When Hf6AuAs2 (P-62m) is calculated with SOGGA, the density of states within about 0.2 eV of the Fermi energy is 0.594 states/eV per atom. When intermetallic CoAg (P-3m1) is calculated with PET-OMat-S (machine-learned potential), the ΔE<sub>f</sub> is 0.35 eV/atom.